Simulation summary

Within r2SCAN meta-GGA, a Si interstitial in 4H-carborundum (P6₃mc) (4H polytype, charge +2, atom: Si with 3 C at 1.86 Å and 6 Si at 2.30 to 2.36 Å, part of the defect) is found to have a Bader charge of Si (ground state) of 1.63 e.

Within r2SCAN meta-GGA, a complex of C substituting for O and N substituting for O in α-quartz silicon(IV) oxide (P3₂21) (q = +1) is found to have a Bader charge of Si (one atom 1.9 Å from the defect's centre) of 3.10 e, a Bader charge of Si (one atom 2.0 Å from the defect's centre) of 3.13 e, a Bader charge of Si (one atom 2.6 Å from the defect's centre) of 3.18 e, a Bader charge of O (one atom 2.6 Å from the defect's centre) of -1.60 e, a Bader charge of O (mean over 3 atoms 2.8 Å from the defect's centre) of -1.60 e and a Bader charge of Si (one atom 3.0 Å from the defect's centre) of 3.18 e.

Within r²SCAN on r²SCAN+rVV10 geometries, a surface Si atom (bonded to 4 Ni and Si, and to Si of the adsorbate; 0.2 Å above the adsorbate-free surface's top heavy atom; one of 2 alike) beside reacted SiF2 (split into FSi (on Ni and Si) and F (on Si)) on clean NiSi(010) (Pnma setting, b the shortest axis) (θ = 0.89 nm⁻²) (remark: the thin slab distorts; the surface is metastable, as it has a lower form; other products may be lower) is found to have a Bader charge of Si (ground state) of 0.20 e, a Bader charge of Si (with the core hole, counting its charge) of -0.67 e and a range of the initial-state Si 2p3/2 shifts over the like atoms (highest less lowest) of 0.05 eV.

Within r²SCAN on r²SCAN+rVV10 geometries, a surface Si atom (bonded to 3 Si, and to O of the adsorbate; level with the adsorbate-free surface's top heavy atom) beside reacted acetone (turned into C3H7O (with H from the slab, on Si)) on H–Si(100)(2×1) with one Si–H bond per dimer atom (θ = 0.85 nm⁻²) (remark: other products may be lower) is found to have a Bader charge of Si (ground state) of 0.88 e and a Bader charge of Si (with the core hole, counting its charge) of -0.22 e.

A surface Si atom (bonded to 3 N, and to Cl of the adsorbate; 0.2 Å below the adsorbate-free surface's top heavy atom) beside the adsorbed product of the step HfCl4 → HfCl3* + Cl* on β-Si₃N₄ (0001) surface without adsorbates (θ = 0.67 nm⁻²) was studied in r²SCAN on r²SCAN+rVV10 geometries (remark: the surface is metastable, as it has a lower form; the product may have lower forms), where its Bader charge of Si (ground state) equals 3.03 e and its Bader charge of Si (with the core hole, counting its charge) equals 2.87 e.

A surface Si atom (bonded to 3 Co and 2 Si, and to O of the adsorbate; level with the adsorbate-free surface's top heavy atom) beside intact adsorbed N2O on adsorbate-free (111) surface of CoSi₂ with Si/Co/Si as its top three atomic layers (θ = 0.91 nm⁻²) was studied in r²SCAN on r²SCAN+rVV10 geometries (remark: at best metastable, as a reacted form is lower), where its Bader charge of Si (ground state) equals 1.14 e and its Bader charge of Si (with the core hole, counting its charge) equals 0.32 e.